Sr$_2$TiPbO$_6$ in Fm$\bar{3}$m, cubic was studied in DFT (PBE) (remark: doubtful), where its m$_h$* (harmonic average over directions) equals 1.202 m_0.

ordered Sn$_{0.5}$Ge$_{1.5}$SiN$_4$ in Pm, monoclinic was studied in DFT (PBEsol) (remark: doubtful), where its m$_h$* (harmonic average over directions) equals 1.781 m_0.

Within GFN1-xTB (tight binding), ordered W$_{0.75}$Mo$_{0.25}$S$_2$ in Imm2, orthorhombic (+1% biaxial strain in the (010) plane) is found to have a m$_h$* (harmonic average over directions) of 0.735 m_0, an energy relative to the unstrained structure of 2.374 meV per atom and an avg. in-plane stress (+ = tension) of 2.179 GPa.

Within DFT (PBEsol), ordered Mg$_{0.5}$Zn$_{0.5}$SnO$_3$ in R3, rhombohedral is found to have a m$_h$* (harmonic average over directions) of 2.003 m_0, a G$_{VRH}$ of 64.34 GPa, a VRH-averaged elastic modulus E of 169.8 GPa, an elastic stiffness c11 of 290.3 GPa and an elastic stiffness c12 of 136.3 GPa.